First-principles data

ωB97M-V//ωB97X-D3(BJ) gives gaseous BCl2(OiPr) (name: dichloro(isopropoxy)borane) (remark: the ion is at best metastable) a B 2p AO contribution to the excess-electron MO (optimized anion) of 37 %, a B 2s AO contribution to the excess-electron MO (optimized anion) of 21 %, a Cl 3p AO contribution to the excess-electron MO (optimized anion) of 17 %, an O 2p AO contribution to the excess-electron MO (optimized anion) of 8 %, an excess-electron MO fraction outside the free atoms' occupied AO shells (optimized anion) of 15 % and a root-mean-square radius of the excess electron's orbital at the optimized anion geometry of 1.9 Å. ωB97M-V//ωB97X-D3(BJ) predicts that gaseous BMe(OH) (name: hydroxo(methyl)boron) has a B 2p AO contribution to the excess-electron MO (optimized anion) of 40 %, a B 2s AO contribution to the excess-electron MO (optimized anion) of 27 %, a H 1s AO contribution to the excess-electron MO (optimized anion) of 6 %, an O 2p AO contribution to the excess-electron MO (optimized anion) of 5 %, an excess-electron MO fraction outside the free atoms' occupied AO shells (optimized anion) of 18 % and a root-mean-square radius of the excess electron's orbital at the optimized anion geometry of 2.1 Å. ωB97M-V//ωB97X-D3(BJ) predicts that gaseous BCl (name: boron monochloride) (remark: more diffuse functions might bind the anion more; the ion is at best metastable) has a B 2p AO contribution to the excess-electron MO (optimized anion) of 88 %, a Cl 3p AO contribution to the excess-electron MO (optimized anion) of 8 % and a root-mean-square radius of the excess electron's orbital at the optimized anion geometry of 2.1 Å. ωB97M-V//ωB97X-D3(BJ) gives gaseous BF2I (name: difluoroiodoborane) a B 2p AO contribution to the excess-electron MO (optimized anion) of 30 %, a B 2s AO contribution to the excess-electron MO (optimized anion) of 29 %, an I 5p AO contribution to the excess-electron MO (optimized anion) of 20 %, a F 2p AO contribution to the excess-electron MO (optimized anion) of 10 %, an excess-electron MO fraction outside the free atoms' occupied AO shells (optimized anion) of 12 % and a root-mean-square radius of the excess electron's orbital at the optimized anion geometry of 2.0 Å. ωB97M-V//ωB97X-D3(BJ) predicts that gaseous BH (name: boron monohydride) (remark: more diffuse functions might bind the anion more) has a B 2p AO contribution to the excess-electron MO (optimized anion) of 99 % and a root-mean-square radius of the excess electron's orbital at the optimized anion geometry of 2.3 Å. ωB97M-V//ωB97X-D3(BJ) predicts that gaseous BH2(NCO) (name: (isocyanato)borane) has a B 2p AO contribution to the excess-electron MO (optimized anion) of 84 %, a C 2p AO contribution to the excess-electron MO (optimized anion) of 8 %, an O 2p AO contribution to the excess-electron MO (optimized anion) of 6 % and a root-mean-square radius of the excess electron's orbital at the optimized anion geometry of 2.3 Å. ωB97M-V//ωB97X-D3(BJ) gives gaseous BHI (name: hydridoiodoboron) a B 2p AO contribution to the excess-electron MO (optimized anion) of 45 %, a B 2s AO contribution to the excess-electron MO (optimized anion) of 31 %, an I 5p AO contribution to the excess-electron MO (optimized anion) of 14 %, an excess-electron MO fraction outside the free atoms' occupied AO shells (optimized anion) of 6 % and a root-mean-square radius of the excess electron's orbital at the optimized anion geometry of 1.8 Å. ωB97M-V//ωB97X-D3(BJ) gives gaseous BH2(vinyl) (name: vinylborane) a B 2p AO contribution to the excess-electron MO (optimized anion) of 51 %, a C 2p AO contribution to the excess-electron MO (optimized anion) of 47 % and a root-mean-square radius of the excess electron's orbital at the optimized anion geometry of 2.1 Å. ωB97M-V//ωB97X-D3(BJ) gives gaseous BH(OiPr) (name: hydrido(isopropoxo)boron) a B 2p AO contribution to the excess-electron MO (optimized anion) of 54 %, a B 2s AO contribution to the excess-electron MO (optimized anion) of 26 %, a H 1s AO contribution to the excess-electron MO (optimized anion) of 5 %, an O 2p AO contribution to the excess-electron MO (optimized anion) of 4 %, an excess-electron MO fraction outside the free atoms' occupied AO shells (optimized anion) of 9 % and a root-mean-square radius of the excess electron's orbital at the optimized anion geometry of 1.9 Å. ωB97M-V//ωB97X-D3(BJ) gives gaseous BH(PH3) (name: hydrido(phosphine)boron) a B 2p AO contribution to the excess-electron MO (optimized anion) of 51 %, a B 2s AO contribution to the excess-electron MO (optimized anion) of 21 %, a H 1s AO contribution to the excess-electron MO (optimized anion) of 13 %, a P 3p AO contribution to the excess-electron MO (optimized anion) of 5 %, an excess-electron MO fraction outside the free atoms' occupied AO shells (optimized anion) of 8 % and a root-mean-square radius of the excess electron's orbital at the optimized anion geometry of 2.0 Å. ωB97M-V//ωB97X-D3(BJ) predicts that gaseous BEtCl (name: chloro(ethyl)boron) has a B 2p AO contribution to the excess-electron MO (optimized anion) of 41 %, a B 2s AO contribution to the excess-electron MO (optimized anion) of 30 %, a Cl 3p AO contribution to the excess-electron MO (optimized anion) of 8 %, a H 1s AO contribution to the excess-electron MO (optimized anion) of 5 %, an excess-electron MO fraction outside the free atoms' occupied AO shells (optimized anion) of 11 % and a root-mean-square radius of the excess electron's orbital at the optimized anion geometry of 1.9 Å. ωB97M-V//ωB97X-D3(BJ) gives gaseous BMe2(NSi2H6) (name: (disilylamino)dimethylborane) (remark: the ion is at best metastable) a B 2p AO contribution to the excess-electron MO (optimized anion) of 43 %, a H 1s AO contribution to the excess-electron MO (optimized anion) of 21 %, a Si 3p AO contribution to the excess-electron MO (optimized anion) of 12 %, an excess-electron MO fraction outside the free atoms' occupied AO shells (optimized anion) of 12 % and a root-mean-square radius of the excess electron's orbital at the optimized anion geometry of 2.1 Å. ωB97M-V//ωB97X-D3(BJ) gives gaseous BMe(NEtMe) (name: (ethylmethylamido)(methyl)boron) (remark: more diffuse functions might bind the anion more; the ion is at best metastable) a B 2p AO contribution to the excess-electron MO (optimized anion) of 51 %, a B 2s AO contribution to the excess-electron MO (optimized anion) of 22 %, a H 1s AO contribution to the excess-electron MO (optimized anion) of 7 %, a C 2p AO contribution to the excess-electron MO (optimized anion) of 4 %, an excess-electron MO fraction outside the free atoms' occupied AO shells (optimized anion) of 12 % and a root-mean-square radius of the excess electron's orbital at the optimized anion geometry of 2.1 Å.